Sr2CmTaO6 (Pc) by r2SCAN -> volume 14.7 Å³ per atom
VReBr6 (Pnnm) by r2SCAN+U+rVV10 -> mass density 5.29 g/cm³, decomposition energy (negative if stable) 14 meV/atom